compound, space group, system, functional, maximum over directions of the lattice thermal conductivity (LTC) at 300 K using r²SCAN with a dispersion correction [W/(m·K)], smallest eigenvalue of the κL tensor at 300 K (r2SCAN-BTE) [W/(m·K)], lattice thermal conductivity anisotropy κ_max/κ_min at 300 K (dispersion-corrected r2SCAN), "κL (avg., isotopically pure, 300 K, r2SCAN-BTE) [W/(m·K)]", mean relative phonon linewidth at 300 K (dispersion-corrected r2SCAN) [%], "relative coherence contribution to the lattice thermal conductivity at 300 K (BTE, r2SCAN) [%]"
NbSeCl, P-3m1, temperature: 300, r2SCAN+D4, 40.4, 1.35, 30.0, 28.84, 0.4, 0.0
TaOIBr, "C2/m, monoclinic", temperature: 300, r2SCAN+rVV10, 17.9, 0.83, 21.5, 10.50, 1.2, 1